{"formula": "InGaZnO4 in the amorphous phase", "case": "In atom (with a share of the trapped electrons; neighbours O at 2.16, 2.16, 2.21 and 2.29 Å; nearest metal Zn at 2.79 Å; 1.71 Å from the defect) at an O vacancy (charge 0; the missing O was bonded to 1 In and 3 Zn; nearest metals Zn at 1.6 Å, In at 1.7 Å, Zn at 1.8 Å, Zn at 2.8 Å and Zn at 3.3 Å)", "xc": "DFT (r2SCAN)", "remark": "not checked against measurements; a learned potential made the glass; includes a lasting rearrangement of the glass; with the core hole its sign may differ", "initial-state In 1s binding-energy shift (relative to its element's mean in the defect-free film) [eV]": 0.10, "initial-state In 1s binding-energy shift (relative to the same atom without the defect) [eV]": 0.17}